Calculated properties

## solid SiBr4, molecular crystal, space group Pa-3, 8 formula units per primitive cell
rev-vdW-DF2 results
average length of the Si–Br bonds: 2.216 Å
shortest nonbonded Br...Br distance between molecules: 3.86 Å